Calculated properties

Na2BeH4 [P21/m] by r2SCAN+rVV10 => ΔEf -0.3 eV/atom
Ba-Lu compound BaLu9 [P-6m2, No. 187] by DFT (PBE) => ΔEf 0.1 eV/atom